First-principles data

| crystal | symmetry | system | functional | remark | isotropic hyperfine interaction with the ²⁹Si nucleus [MHz] | axial component b of the ²⁹Si hyperfine tensor (A∥ = a + 2b) [MHz] |
|---|---|---|---|---|---|---|
| 4H-SiC | - | defect pair of Si-site Ti and Si-site Ga (Ti_Si–Ga_Si), 4H polytype, charge 0, spin 1/2, on the hexagonal site of Si and the quasi-cubic site of Si, about Cs symmetry, nucleus: Si with 4 C at 1.88 to 1.90 Å, 1.88 Å from the atom with the most spin, mean of 2 alike | DD-PBE0 on HSE06 geometries | probably depends on the cell's size; rough, as it's sensitive to the k-mesh; the isotropic part lacks core polarization | 16.4 | -2.63 |
| diamond cubic Si | Fd-3m | Au on Si's site next to interstitial Cr, charge +1, spin 1, about C3v symmetry, nucleus: Si with 3 Si at 2.33 Å and 1 Au at 2.36 Å, 4.95 Å from the atom with the most spin | r²SCAN on HSE06 geometries | may be spin-contaminated; the isotropic part lacks core polarization | 12.2 | 8.98 |